Calculated properties

Formula & Symmetry & Functional & Remark & Magnetization M [Bohr magnetons per atom] \\
\hline
NdVO$_3$ & Pm-3m & PBEsol & doubtful & 0.7 \\
SmTeF & P4/nmm & r2SCAN & - & 1.7 \\